Computed values

crystal & symmetry & system & method & average DOS within approximately ±0.4 eV of the Fermi level [states/eV per atom] & spin polarisation near the Fermi level [%] & highest spin magnetic moment among all atomic sites [μB] \\
\hline
ordered MnSTe0.5Se0.5 & Pm, #6 & (1+1) SL & rev-vdW-DF2 & 0.538 & -24.54 & 2.695 \\